Q: What does hybrid DFT (HSE06) give for Ti2ZnGa (P4/mmm, No. 123)?
A: The stiffness matrix element C13 is 104.1 GPa, the stiffness matrix element C33 is 156.4 GPa, the stiffness matrix element C44 is 110.0 GPa, the Hill-averaged Poisson ratio is 0.313, the longitudinal sound velocity v_l (polycrystalline) is 5.560 km s⁻¹ and the speed of sound (shear waves, polycrystal) is 2.901 km s⁻¹.

Q: What does DFT-PBEsol give for Sr2NiO2F2 (I4/mmm, No. 139)?
A: The stiffness matrix element C13 is 58.35 GPa, the stiffness matrix element C33 is 164.9 GPa, the stiffness matrix element C44 is 46.32 GPa, the maximum local spin moment is 0.591 Bohr magnetons, the Hill-averaged Poisson ratio is 0.299 and the longitudinal sound velocity v_l (polycrystalline) is 5.636 km s⁻¹.